Crystal, Symmetry, Case, Method, Remark, ΔE_f [eV]
RuNiCu8Al2, P3m1, "neutral Ru-on-Cu antisite (site 8 of 8), 36-atom cell, from the pure elements", optB88-vdW, doubtful: it includes the strain energy of another functional's geometry, 0.07
SrRhIrGe2, No. 119, "neutral vacancy on the Ge sublattice, 25-atom supercell, referenced to the pure elements", PET-MAD-S 1.6 (machine-learned potential), -, 2.73
Mg2PdAu4Zn, No. 123, "neutral antisite Pd on the Au sublattice, 32-atom supercell, referenced to the pure elements", hybrid DFT (HSE06), doubtful: it includes the strain energy of another functional's geometry, -0.57
InGa6As6Sb, No. 8, "neutral antisite In on the Ga sublattice (site 1 of 6), 42-atom supercell, referenced to the pure elements", DFT (PBEsol), -, 0.54
Pt6NiZn2, No. 69, "neutral vacancy on the Pt sublattice (next to 1 Ni, 8 Pt and 3 Zn), 27-atom supercell, referenced to the pure elements", DFT (PBEsol), -, 1.51
H2Pb3O3I2, No. 2, "neutral vacancy on the I sublattice (1-fold site), 40-atom supercell, referenced to the pure elements", r²SCAN+rVV10, -, 3.15
TaWSe4, No. 187, "neutral antisite W on the Se sublattice (next to 3 W), 24-atom supercell, referenced to the pure elements", PET-MAD-S 1.6 (machine-learned potential), doubtful: it includes the strain energy of another functional's geometry, 4.90
Ta4WTe10, No. 8, "neutral vacancy on the Te sublattice (site 10 of 10), 45-atom supercell, referenced to the pure elements", MACE-MPA-0 (machine-learned potential), doubtful: it includes the strain energy of another functional's geometry, 2.07
BaMgAuAg, R3m, "neutral Mg-on-Au antisite, 32-atom cell, from the pure elements", rMS-RPBEl, doubtful: it includes the strain energy of another functional's geometry, 1.56
Pd2CuIn, No. 123, "neutral B interstitial, 32-atom supercell, referenced to the pure elements", DFT (r2SCAN), -, 0.64
SnGe10Si, No. 8, "neutral vacancy on the Ge sublattice (site 4 of 10), 36-atom supercell, referenced to the pure elements", DFT (PBEsol), doubtful, 2.14
Ca2Ir5B4, No. 69, "neutral vacancy on the Ir sublattice (site 1 of 3), 44-atom supercell, referenced to the pure elements", OFR2, doubtful: it includes the strain energy of another functional's geometry, 3.05
HfPt4Se10, P-3m1, "neutral Hf-on-Pt antisite (site 1 of 2), 45-atom cell, from the pure elements", rVV10, -, -1.99
GaAl5As2Sb4, No. 156, "neutral vacancy on the Ga sublattice, 48-atom supercell, referenced to the pure elements", optB88-vdW, doubtful: it includes the strain energy of another functional's geometry, 1.54
LiMoOsAl, No. 216, "neutral antisite Mo on the Os sublattice, 32-atom supercell, referenced to the pure elements", revTPSS, doubtful: it includes the strain energy of another functional's geometry, 1.72
Sr9In3O2, P-3m1, "neutral In interstitial, 28-atom cell, from the pure elements", vdW-DF3-opt1, doubtful: it includes the strain energy of another functional's geometry, 1.92